Calculated properties

## Ni5Au [P4/mmm]
PBEsol results
shear sound speed (polycrystalline): 2.596 km s⁻¹
Debye characteristic temperature from elastic data: 383.3 K